DFT results

Calculations on LaBiO2S [P21/m] with r2SCAN shifted to the HSE06 gap yield a refractive index at 589 nm (along b) of 2.46, a refractive index at 589 nm (nearly perpendicular to the bc plane) of 2.50 and a refractive index at 589 nm (at 3° from c) of 2.58.